Relaxed structures from a DFT study of the reaction SiH3Cl* → SiH3* + Cl* on Si-terminated NiSi2(111) precovered with 5.2 CH2CHCH2 per nm²

They can include metastable forms and reference structures, such as a clean host or a free molecule. Learned potentials proposed many of the starting structures, and made any amorphous part.

A slab (C18H30Ni36Si72), relaxed in rev-vdW-DF2 with the first 54 atoms held:
156
Lattice="11.5344 0 0 -5.7672 9.9891 0 0 0 30" pbc="T T F"
Si 0 2.22 6
Si 3.845 2.22 6
Si 7.69 2.22 6
Si -1.922 5.55 6
Si 1.922 5.55 6
Si 5.767 5.55 6
Si -3.845 8.879 6
Si 0 8.879 6
Si 3.845 8.879 6
Ni 1.922 1.11 6.785
Ni 5.767 1.11 6.785
Ni 9.612 1.11 6.785
Ni 0 4.44 6.785
Ni 3.845 4.44 6.785
Ni 7.69 4.44 6.785
Ni -1.922 7.769 6.785
Ni 1.922 7.769 6.785
Ni 5.767 7.769 6.785
Si 0 0 7.57
Si 3.845 0 7.57
Si 7.69 0 7.57
Si -1.922 3.33 7.57
Si 1.922 3.33 7.57
Si 5.767 3.33 7.57
Si -3.845 6.659 7.57
Si 0 6.659 7.57
Si 3.845 6.659 7.57
Si 1.922 1.11 9.139
Si 5.767 1.11 9.139
Si 9.612 1.11 9.139
Si 0 4.44 9.139
Si 3.845 4.44 9.139
Si 7.69 4.44 9.139
Si -1.922 7.769 9.139
Si 1.922 7.769 9.139
Si 5.767 7.769 9.139
Ni 0 0 9.924
Ni 3.845 0 9.924
Ni 7.69 0 9.924
Ni -1.922 3.33 9.924
Ni 1.922 3.33 9.924
Ni 5.767 3.33 9.924
Ni -3.845 6.659 9.924
Ni 0 6.659 9.924
Ni 3.845 6.659 9.924
Si 0 2.22 10.709
Si 3.845 2.22 10.709
Si 7.69 2.22 10.709
Si -1.922 5.55 10.709
Si 1.922 5.55 10.709
Si 5.767 5.55 10.709
Si -3.845 8.879 10.709
Si 0 8.879 10.709
Si 3.845 8.879 10.709
Si -1.874 3.313 12.282
Si 1.948 3.288 12.309
Si 5.773 3.315 12.281
Si 0.073 6.645 12.295
Si -3.812 6.666 12.271
Si 3.844 6.655 12.291
Si -1.886 9.966 12.304
Si 1.942 9.98 12.297
Si 5.768 9.967 12.297
Ni 7.717 2.225 13.008
Ni -1.855 5.551 13.008
Ni 5.779 5.558 12.992
Ni -3.83 8.871 13.024
Ni 0.015 2.182 13.053
Ni 3.879 2.188 13.053
Ni 1.969 5.496 13.083
Ni 0.052 8.853 13.066
Ni 3.828 8.865 13.076
Si 7.723 4.453 13.668
Si 1.951 1.094 13.842
Si 5.818 1.081 13.846
Si -1.881 7.775 13.789
Si 5.76 7.782 13.796
Si 9.617 1.093 13.88
Si 0.029 4.403 13.855
Si 3.909 4.407 13.85
Si 1.939 7.722 13.94
Si 7.739 2.297 15.388
Si -1.812 5.567 15.405
Si 5.849 5.579 15.381
Si -3.809 8.889 15.445
Si 0.013 2.148 15.532
Si 3.94 2.144 15.531
Si 2.033 5.375 15.532
Si 0.138 8.854 15.607
Si 3.788 8.886 15.57
Ni 7.776 4.552 15.861
Ni -1.879 7.802 16.021
Ni 5.781 7.812 16.039
Ni 1.97 1.091 16.098
Ni 5.915 1.093 16.109
Ni 0.048 4.345 16.124
Ni 4.044 4.354 16.117
Ni 9.552 1.138 16.168
Ni 1.959 7.53 16.248
Si -3.832 6.726 16.824
Si 0.02 0.009 16.946
Si 9.547 3.385 16.938
Si 4.013 6.576 16.883
Si -1.845 9.971 16.92
Si 2.048 3.264 16.987
Si 6.059 3.347 16.977
Si -0.077 6.554 16.95
Si 7.72 0.607 17.603
C 2.319 7.612 18.332
C 8.592 3.826 18.584
H 8.585 4.926 18.627
C 7.151 3.263 18.668
H -1.754 6.564 18.674
H 1.553 6.949 18.732
C 3.648 6.96 18.696
C 2.037 9.036 18.748
C 4.074 0.123 18.834
C -0.66 6.647 18.809
H 4.439 9.435 18.782
C 5.438 9.889 18.837
C 2.155 3.63 18.877
H 1.823 4.683 18.894
H 4.266 1.199 18.974
C 7.247 1.794 19.047
H -0.975 1.976 19.101
H 4.305 4.028 19.119
H -0.481 7.676 19.149
H -0.792 9.567 19.143
H 4.399 7.611 19.152
H 1.021 9.067 19.183
H 3.522 6.072 19.33
H 6.106 9.156 19.311
H 6.279 1.416 19.414
H 1.374 3.047 19.387
H 6.6 3.844 19.433
H 2.032 0.408 19.495
H 9.141 3.473 19.477
C -0.456 1.16 19.616
C 3.453 3.528 19.596
H -0.415 4.621 19.621
H 2.698 9.347 19.582
C -2.882 9.728 19.625
C -0.197 5.673 19.831
H 7.969 1.663 19.878
C -2.986 8.696 20.472
H -2.16 8.009 20.665
C 3.637 2.919 20.774
C -0.045 1.354 20.875
C 0.432 5.992 20.97
H -3.911 8.505 21.021
H 0.671 7.029 21.221
H 2.825 2.396 21.283
H 4.615 2.91 21.259
H 0.472 0.576 21.443
H -0.216 2.305 21.384
H 0.742 5.227 21.683
